Simulation summary

BN (F-43m), recoiling N atom, bonded to 4 B, 184-atom cell at 0 K, kicked along [-0.2 -1 -0.57], 29° from pointing at a bonded neighbour, on a line that passes 0.8 Å from the B atom 1.4 Å ahead; r²SCAN molecular dynamics; max. PKA displacement (E_PKA = 11.9 eV) 0.77 angstrom; max. PKA displacement (E_PKA = 17.2 eV) 0.98 angstrom; max. PKA displacement (E_PKA = 24.8 eV) 1.34 angstrom; max. PKA displacement (E_PKA = 29.7 eV) 2.36 angstrom; max. PKA displacement (E_PKA = 32.6 eV) 2.45 angstrom; max. PKA displacement (E_PKA = 35.7 eV) 2.51 angstrom